Simulation summary

Within SevenNet-0 (machine-learned potential), Hg1 Se1 Te1 Zn1 in Pmm2, orthorhombic (+0.5% biaxial strain parallel to (100)) is found to have an atomic volume of 30.2 Å³ per atom.